vanadium mononitride (space group P-6m2), H bound to the V vacancy, H adjacent to 1 N
functional: r²SCAN
closest H-N contact: 1.05 Å
separation between H and the nearest non-vacant N site of the ideal lattice: 1.02 Å
off-centre distance of H from the nearest V vacancy site: 1.1 Å